formula	symmetry	case	theory	remark	result
cubic SrGeF6	Fm-3m	-	SevenNet-0 (machine-learned potential)	-	lowest optical phonon at the zone centre (negative if imaginary) -40.28 cm⁻¹
tetragonal RuRhPt2	P4/mmm	-	BEEF-vdW	-	lowest optical phonon at the zone centre (negative if imaginary) 121.0 cm⁻¹
Sr2Au3Ge	R-3m	+1.5% biaxial strain in the (0001) plane	DFT (r2SCAN)	-	lowest optical phonon at the zone centre (negative if imaginary) 33.11 cm⁻¹
rhombohedral KTlO	R-3m	-	DFT (LDA)	-	lowest optical phonon at the zone centre (negative if imaginary) 31.71 cm⁻¹
Ruddlesden-Popper Ba2SnO4	I4/mmm	+3% shear strain between [001] and [100]	DFT-PBEsol	-	lowest optical phonon at the zone centre (negative if imaginary) 86.56 cm⁻¹
orthorhombic Hg3ZnTe4	Amm2	-	DFT (LDA)	-	lowest optical phonon at the zone centre (negative if imaginary) 16.34 cm⁻¹
tetragonal MgCu2SnSe4	P-42m	-	DFT (LDA)	-	lowest optical phonon at the zone centre (negative if imaginary) 43.68 cm⁻¹
monoclinic MgV2O6	C2/m	+1.6% biaxial strain in the (001) plane	DFT (r2SCAN)	doubtful: this method may have relaxed the cell to another structure than the given one	lowest optical phonon at the zone centre (negative if imaginary) 97.79 cm⁻¹; mean electronic relative permittivity 3.840